Calculated properties

unsupported (111) nanosheet comprising 5 cationic layers of orthorhombic Pca21-HfO$_{2}$, polar axis ∥ c, 1×2 cell (90 Å²), OH⁻ adsorption on the (+) face and H⁺ adsorption on the (−) face, 1 each per cell / PBEsol on r2SCAN+rVV10 geometries (remark: not checked against measurements) / bulk energy difference ΔE, parent phase minus monoclinic (P21/c) phase: 60.0 meV per cation